Computed values

Q: What does transition-state theory on ωB97M-V//r2SCAN+rVV10 give for MoO2Cl2 adsorbed on chlorinated monoclinic HfO2(-111), with 2.3 terminal Cl and 6.9 bridging Cl per nm² (1.31 nm² cell, gas at 10 Pa) (remark: not checked against measurements; includes the strain of a crowded layer)?
A: The log10 of the equilibrium fractional coverage by the intact molecule, ignoring reactions (250 °C) is -8.4.